r²SCAN gives rhombohedral CmIrH6 (space group R-3m) an electrons per atom (filled shells, H 1s) of 1.1 and a band centre from the valence band top (filled shells, H 1s) of -3.83 eV.
r2SCAN+U gives rhombohedral Ni3TiSn2(PO4)6 (space group R3) an electrons per atom (filled shells, Sn 5p) of 0.9, a band centre from the valence band top (filled shells, Sn 5p) of -6.35 eV, an electrons per atom (filled shells, P 3p) of 1.1, a band centre from the valence band top (filled shells, P 3p) of -5.58 eV, an electrons per atom (filled shells, O 2p) of 5.0 and a band centre from the valence band top (filled shells, O 2p) of -3.50 eV.
r²SCAN gives spinel CuFeRh4S8 an electrons per atom (filled shells, S 3p) of 4.5 and a band centre from the valence band top (filled shells, S 3p) of -3.90 eV.
r²SCAN gives monoclinic NiSiAsP2 (space group Cm) an electrons per atom (filled shells, Ni 3d) of 8.8, a band centre from the Fermi level (filled shells, Ni 3d) of -3.23 eV, an electrons per atom (filled shells, Si 3p) of 2.6, a band centre from the Fermi level (filled shells, Si 3p) of -5.27 eV, an electrons per atom (filled shells, As 4s) of 1.7 and a band centre from the Fermi level (filled shells, As 4s) of -11.54 eV.
r2SCAN+U gives Ba3MgPu2O9 (space group P-3m1) an electrons per atom (filled shells, O 2p) of 4.9 and a band centre from the valence band top (filled shells, O 2p) of -2.22 eV.
r²SCAN gives tetragonal Sr2ScAu3Sn4 (space group P-4m2) an electrons per atom (filled shells, Sc 3d) of 1.8, a band centre from the Fermi level (filled shells, Sc 3d) of -1.46 eV, an electrons per atom (filled shells, Au 5d) of 9.7, a band centre from the Fermi level (filled shells, Au 5d) of -4.85 eV, an electrons per atom (filled shells, Sn 5s) of 1.6 and a band centre from the Fermi level (filled shells, Sn 5s) of -7.29 eV.
r²SCAN predicts that BaGa2Sn2 (space group I4/mmm) has an electrons per atom (filled shells, Ba 5p) of 6.0, a band centre from the Fermi level (filled shells, Ba 5p) of -14.51 eV, an electrons per atom (filled shells, Ga 4s) of 1.4, a band centre from the Fermi level (filled shells, Ga 4s) of -5.96 eV, an electrons per atom (filled shells, Ga 4p) of 2.2 and a band centre from the Fermi level (filled shells, Ga 4p) of -3.41 eV.
r2SCAN+rVV10 gives monoclinic C7H10F6O4 (space group C2/c) an electrons per atom (filled shells, C 2p) of 2.3, a band centre from the valence band top (filled shells, C 2p) of -5.11 eV, an electrons per atom (filled shells, H 1s) of 0.7, a band centre from the valence band top (filled shells, H 1s) of -4.98 eV, an electrons per atom (filled shells, O 2p) of 4.6 and a band centre from the valence band top (filled shells, O 2p) of -3.16 eV.